[HSE] rhombohedral indium monoselenide, Mg interstitial, Δμ_i = 0 for all elements, relative to the elemental phases (remark: a lower state may be missing; not checked against measurements): ΔH_f (E_F = E_VBM + E_g/2) = -0.52 eV, favored charge state for the Fermi level at the gap center = 2 e, defect formation energy of the +2 charge state for E_F at the valence band edge = -1.68 eV
[transition-state theory on PBEsol with r2SCAN+rVV10's prefactor] single Mo adatom on W(110) with Pb in a quarter of its top layer (remark: not checked against measurements; the adatom is metastable, as it's lower once it enters or rearranges the surface; the added element's arrangement is assumed): k_hop per path along the easiest direction (T = 25 °C) = 1.4e-18 s⁻¹, k_hop per path along the easiest direction (T = 100 °C) = 2.1e-12 s⁻¹, k_hop per path along the easiest direction (T = 250 °C) = 2.3e-05 s⁻¹, k_hop per path along the easiest direction (T = 400 °C) = 0.19 s⁻¹
[harmonic transition-state theory on rev-vdW-DF2] reaction Al(C2H5)(Cp)* → Al(Cp)* + C2H5* on Al-terminated Al3Ta(110) (remark: this method missed its lab check on barriers; no saddle was found on the path): log10 of the rate constant of the forward reaction in s⁻¹ at 200 °C = 10.4, log10 of the rate constant of the forward reaction in s⁻¹ at 300 °C = 10.9, log10 of the rate constant of the forward reaction in s⁻¹ at 400 °C = 11.2, log10(k_rev/s⁻¹) at 300 °C, per site at unit coverages = 11.7
[LAK on r2SCAN geometries] a-In–Ga–Zn–O with cation ratio In:Ga:Zn = 1:3:2, O atom (bonded to 2 In and 1 Ga; 3.56 Å from the defect) at interstitial H (charge -1; as a hydroxyl; nearest metals Zn at 2.5 Å, In at 2.7 Å, Ga at 2.8 Å, In at 2.8 Å and In at 3.0 Å) (remark: such values missed their lab check; a learned potential made the glass; metals trap two of the electrons, and in HSE06 such forms are almost never as stable as charge +1; includes a lasting rearrangement of the glass): ¹⁷O quadrupole coupling C_Q (eQV_zz/h) = 5.44 MHz
[transition-state theory on optB88-vdW//r2SCAN+rVV10] a-Al2O3 (7.2 OH/nm²), reaction [C2H3O2]* + MoO2Cl2 → Cl* + [C2H3O2]MoO2Cl* at a full inhibitor layer of acetic acid (bound by AcOH + OH* → C2H3O2* + H2O; 5.4 per nm²), less one molecule per cell,, in-plane cell area 1.11 nm², pressure of the gas 10 Pa (remark: not checked against measurements; one patch of a glass that a learned potential made; the reference layer relaxed to a lower form; the slab has a lower form; with estimated vibrations): base-10 logarithm of the unimolecular rate constant from the adsorbed state in s⁻¹ at 400 °C = 2.4
[ωB97M-V/SMD//B3LYP-D4] aqueous cleavage of the Si-O bond of Si-OH at a corner of the cage Si4O6, whose other corners bear H (a cluster model of SiO2) by HF, plus 3 explicit H2O, etchant conc. 1 M, proceeding associatively (remark: this method missed its lab check): ΔG(INT3, adduct) vs. separated reactants at 25 °C = 12.1 kJ/mol, TS4 free energy referenced to the infinitely separated reactants (Si–O bond rupture and H transfer, 25 °C) = 31.9 kJ/mol
[RPBE] a Si dangling bond (backed by three Si) near the interface of HfO2 on Si(001), 0.7 Å into the Si from interface 2, the lower (001) face of Si against HfO2, total charge 0, reaction: Si• + H2O → Si-OH + H (remark: one path at one site in one model; the released atom ends up bonded, not free; an end point may not be fully relaxed; more than one step, with one saddle converged; the path dips below its end; not checked against measurements): activation energy of the reverse reaction = 0.46 eV
[PBE0-D3(BJ)//ωB97X-D3(BJ)] gaseous RuS3⁻, doublet, anion of: ruthenium trisulfide: E_elec(S = 3/2) − E_elec(S = 1/2) = 0.09 eV
[r2SCAN-D4//PBE0-D3(BJ)] gas-phase reaction TaCl5(NMe3) → TaCl5 + NMe3 (remark: not checked against measurements): bond dissociation enthalpy (BDE) at 298 K = 89.1 kJ/mol
[B2GP-PLYP-D3(BJ)//ωB97X-D3(BJ)] gaseous Ru(CO)2(N2), name: dicarbonyl(dinitrogen)ruthenium (remark: not checked against measurements): vertical ionization potential = 7.69 eV, adiabatic ionization energy = 7.65 eV, electron affinity at the fixed neutral geometry = 1.38 eV, adiabatic electron affinity = 1.68 eV, anion VDE = 1.89 eV
[ωB97M-V/SMD//B3LYP-D4] Si(OSiH3)(OH)2-Cl + OH⁻ (aqueous Si–Cl cleavage, cluster model of residual Cl in SiO2), 3 extra explicit H2O, [etchant] = 1 M, direct route, no adduct (remark: this method missed its lab check; the change with temperature is unreliable): effective activation Gibbs energy at 80 °C (maximum rise above the lowest preceding minimum, reactants included) = 46.3 kJ/mol, log10 k (Eyring, per bond, k in s⁻¹, 80 °C, 1 M etchant) = 6.0
[r2SCAN+rVV10] shorted ferroelectric capacitor with P4mm PbTiO3(001) meeting the terminal Ni plane of NiAl(001) at both interfaces, ferroelectric thickness 17 cation layers, PbO terminal planes, CsCl-structure NiAl contacts strained to match the film, ideally abrupt interfaces, one domain (remark: not checked against measurements): min. principal electrode strain for lattice matching to the film (tensile > 0) = -4.0 %, upper principal value of the electrode's lattice-mismatch strain when fitted to the film (positive if stretched) = -4.0 %